CdZn3S4 (I-42m), (102) surface
functional: r²SCAN
VBM depth below vacuum: 6.29 eV

bismuth niobate (BiNbO4) (Pbcn), (110) surface plane
functional: r2SCAN+rVV10
VBM depth below vacuum: 6.03 eV

Ca2ScRuO6 (calcium scandium ruthenium oxide) (P2_1/c), (111) surface plane
functional: r²SCAN
VBM depth below vacuum: 5.81 eV

Rb2Cd2Si2O7 (11-1) surface (C2/c)
functional: r2SCAN+rVV10
VBM depth below vacuum: 4.68 eV

rubidium trifluoromethoxide (RbCOF3) (P2_1/c), (10-2) surface plane
functional: r2SCAN+rVV10
VBM depth below vacuum: 7.48 eV

Mg2SbN3 (131) surface (C2/m)
functional: r²SCAN
VBM depth below vacuum: 4.80 eV

α-gadolinium molybdate (010) surface
functional: r2SCAN+U
VBM depth below vacuum: 7.95 eV

CuPdSbS3 (001) surface (P2_12_12_1)
functional: r²SCAN
VBM depth below vacuum: 5.33 eV

Tb7MnBr12 (R-3), (11-20) surface
functional: r²SCAN
remark: 4f levels left out
VBM depth below vacuum: 3.90 eV

wurtzite-derived Mg2PN3 (100) surface
functional: r²SCAN
VBM depth below vacuum: 3.76 eV

PbCuAsO4 (011) surface (P-1)
functional: r2SCAN+U
VBM depth below vacuum: 5.35 eV

ordered Hf0.875Ti0.125O2 (111) surface (P-1)
functional: r²SCAN
VBM depth below vacuum: 6.86 eV

CaBiTaO5 (calcium bismuth tantalum oxide) (P2_1), (001) surface plane
functional: r²SCAN
VBM depth below vacuum: 4.95 eV

ordered Hg0.2Zn0.8S (11-20) surface (R3m)
functional: r2SCAN+rVV10
VBM depth below vacuum: 6.05 eV

yttrium oxytelluride (Y2O2Te) (C2/c), (100) surface plane
functional: r²SCAN
VBM depth below vacuum: 6.20 eV

ZnAl2GeN4 (I-42m), (102) surface
functional: r²SCAN
VBM depth below vacuum: 5.34 eV

LuCuS2 (lutetium copper sulfide) (P6_3/mmc), (0001) surface plane
functional: r²SCAN
VBM depth below vacuum: 5.42 eV

SrZn7O8 (P3m1), (11-20) surface
functional: r²SCAN
VBM depth below vacuum: 5.27 eV

ordered Mg0.75Cd0.25S (010) surface (Pmn2_1)
functional: r²SCAN
VBM depth below vacuum: 6.65 eV

stannite-type Cu2FeGeSe4 (001) surface
functional: r²SCAN
VBM depth below vacuum: 5.15 eV

tetragonal yttrium oxyfluoride (101) surface
functional: r²SCAN
VBM depth below vacuum: 6.28 eV

Sb2SeBr (R-3m), (0001) surface
functional: r2SCAN+rVV10
VBM depth below vacuum: 4.70 eV

Ca2Ga2SiO6(OH)2 (100) surface (I-42m)
functional: r2SCAN+rVV10
VBM depth below vacuum: 5.97 eV

HgZnS2 (R3m), (11-20) surface
functional: r²SCAN
VBM depth below vacuum: 5.88 eV